First-principles data

SCAN gives a neutral Zn_i center in AlMg6Zn in C2/m, no. 12 (periodic cell with 32 atoms) a D(E) averaged from about 0.4 eV below to about 0.4 eV above EF of 0.369 states/eV per atom.
hybrid DFT (HSE06) gives a Ga_C center (site 1 of 3) in C3Cu2S3 in P-1, no. 2 (1/12 substitution) a D(E) averaged from about 0.4 eV below to about 0.4 eV above EF of 0.172 states/eV per atom.
DFT-PBEsol predicts that a neutral B_i center in Pd2SbY in P63/mmc, no. 194 (periodic cell with 32 atoms) has a D(E) averaged from about 0.4 eV below to about 0.4 eV above EF of 0.525 states/eV per atom.
WC predicts that NZn3Zr3 in Fd-3m, no. 227 has a D(E) averaged from about 0.4 eV below to about 0.4 eV above EF of 0.658 states/eV per atom.
hybrid DFT (HSE06) predicts that NbMo3Se6Te2 in P3m1 has a D(E) averaged from about 0.4 eV below to about 0.4 eV above EF of 0.212 states/eV per atom.
DFT (r2SCAN) predicts that CuTi2W in P4/mmm, no. 123 has a D(E) averaged from about 0.4 eV below to about 0.4 eV above EF of 0.946 states/eV per atom.
hybrid DFT (HSE06) gives an Au_Pt center in Al6CuPt in Pmmm, no. 47 (doped with 25% gold) (remark: doubtful: the k-mesh, or the interpolation on it, may be too coarse) a D(E) averaged from about 0.4 eV below to about 0.4 eV above EF of 0.306 states/eV per atom.
DFT-PBEsol gives Zn substituting for Cu in YbCuBi in Cmc21 (1 in 8) (remark: doubtful) a D(E) averaged from about 0.4 eV below to about 0.4 eV above EF of 2.481 states/eV per atom.